ReS2Se4W2 (space group P3m1, trigonal), lattice parameters set to ReTi2S2Se4 values; rev-vdW-DF2; DOS within ~0.2 eV of EF 0.213 states/eV per atom